[GGA-PBE] Sn2Si3Ge (Cm): ΔH_f = 0.10 eV per atom